Calculated properties

Au4Ti (I4/m) was studied in AM05 (remark: doubtful: the average over energy may be far from the value at the Fermi level itself, and can even change the other way), where its density of states within about 0.2 eV of the Fermi level equals 0.717 states/eV per atom.
Within DFT-LDA, AsMoN (Cmc2_1) is found to have a density of states within about 0.2 eV of the Fermi level of 0.350 states/eV per atom.
Within r2SCAN meta-GGA, CdSeSnTe3Tl2 (Cm) is found to have a density of states within about 0.2 eV of the Fermi level of 0.370 states/eV per atom.
PtSb2Zr6 (P-62m) ((11-20)-plane biaxial strain: +1.2%) was studied in DFT (PBEsol), where its density of states within about 0.2 eV of the Fermi level equals 0.721 states/eV per atom, its energy relative to the unstrained cell equals 3.944 meV/atom and its mean in-plane stress, positive in tension equals 2.396 GPa.